Simulation summary

Formula & Space group & Case & Method & Remark & Result \\
\hline
InNi$_2$Hf$_2$Sb & I$\bar{4}$2d & neutral Ni vacancy, Ni-rich & r2SCAN & - & defect formation energy 2.24 eV \\
Ca$_2$SrSiO$_5$ & R3m & - & r2SCAN & - & ΔE$_f$ -3.22 eV per atom \\
HfMgSr$_2$O$_5$ & Ima2 & ion: Cu, by: interstitial, directions: 1 & a learned potential (on structures that it relaxed and DFT didn't) & - & copper interstitial migration energy along the most favorable pathway (machine-learning potential) 0.66 eV \\
NiAl4GeO9 & Cc & (110) surface & r2SCAN+U & - & γ$_{surf}$ 1.83 J m⁻² \\
Cu3Cd2Ge & P4132 & - & r2SCAN & - & magnetic moment per atom 0.00 μB/atom \\
CdCa$_4$O$_5$ & C2/m & - & r2SCAN & - & magnetic moment per atom 0.00 μB/atom \\
CuSi$_2$O$_5$ & C2/m & - & r2SCAN+U+rVV10 & the magnetic order is undecided & maximum local magnetic moment 0.72 Bohr magnetons; volume magnetization μ$_{0M}$ 0.10 T; energetic preference for ferromagnetism over the lowest-lying alternative ordering 0.0 meV per magnetic atom \\
In$_2$Mg$_{13}$Ag$_4$GeTe$_{20}$ & I$\bar{4}$ & - & r2SCAN+rVV10 & - & volume 33.1 Å³/atom \\